r2SCAN meta-GGA predicts that Zn4CdSe4Te (R3m) (ε_biax = +1% in the (0001) plane) has a volume of 25 Å³ per atom.
HSE06 hybrid DFT predicts that Au5Ru (C2/m) has a volume of 17 Å³ per atom.
SevenNet-l3i5 (machine-learned potential) gives RhFe3 (Fm-3m) a volume of 13 Å³ per atom.
PBEsol+D3(BJ) gives C10H2F4O2Se (P-1) a volume of 11 Å³ per atom.